Within a mean-field microkinetic model on r²SCAN+rVV10//rev-vdW-DF2 (worse than guessing on published processes), the Ru(tmm)(CO)$_{3}$/H$_{2}$O thermal ALD process for Ru on Ru(0001) (doses: 10 Pa for 2 s then 100 Pa for 10 s, with 5 s purges, tmm: trimethylenemethane) (remark: this model missed its lab check; the model has no sink for the precursor's carbon, so any that stays limits growth; no growth of Ru, with solid C favoured; that may be false, as this functional puts deposition too far uphill; not yet steady) is found to have a net Ru GPC at 100 °C of 0.00 atoms/nm².